{"compound": "a-InGaZnO4", "system": "O atom (bonded to 1 In and 2 Ga at 1.88 to 2.08 Å), pristine structure from quench run 3", "method": "LAK on r²SCAN geometries", "remark": "such values missed their lab check; a learned potential made the glass", "¹⁷O quadrupolar coupling constant C_Q [MHz]": 2.89}